First-principles data

ωB97M-V//ωB97X-D3(BJ) predicts that the gas-phase dissociation As(NH2)(OtBu)2 → As(NH2)(OtBu) + OtBu (remark: not checked against measurements) has a bond dissociation energy at 0 K of 3.28 eV.
CCSD(T)//ωB97X-D3(BJ) predicts that the gas-phase dissociation IrH(chd) → IrH + chd (chd: 1,3-cyclohexadiene) (remark: not checked against measurements; some of this molecule's thresholds have a large triples correction) has a bond dissociation energy at 0 K of 3.16 eV.
ωB97M-V//ωB97X-D3(BJ) gives the gas-phase dissociation Si(OMe)3(dmp) → Si(OMe)2(dmp) + OCH3 (dmp: 3-dimethylaminopropyl) (remark: not checked against measurements) a bond dissociation energy at 0 K of 5.15 eV.
CCSD(T)//ωB97X-D3(BJ) predicts that the gas-phase dissociation TeMe(OtBu) → Te(OtBu) + CH3 (remark: not checked against measurements) has a bond dissociation energy at 0 K of 2.23 eV.
ωB97M-V//ωB97X-D3(BJ) gives the gas-phase dissociation Sb(NEtMe)2(OH) → Sb(NEtMe)2 + OH (remark: not checked against measurements) a bond dissociation energy at 0 K of 3.66 eV.
B2GP-PLYP-D3(BJ)//ωB97X-D3(BJ) predicts that the gas-phase dissociation V(OH)(OEt)3 → V(OH)(OEt)2 + OEt (remark: not checked against measurements; a structure keeps a stray imaginary mode) has a bond dissociation energy at 0 K of 3.70 eV.
CCSD(T)//ωB97X-D3(BJ) predicts that the gas-phase dissociation Ta(NMe2)2 → Ta(NMe2) + NMe2 (remark: not checked against measurements) has a bond dissociation energy at 0 K of 4.02 eV.
CCSD(T)//ωB97X-D3(BJ) gives the gas-phase dissociation TaCl5(OH2) → TaCl4(OH2) + Cl (remark: not checked against measurements) a bond dissociation energy at 0 K of 3.66 eV.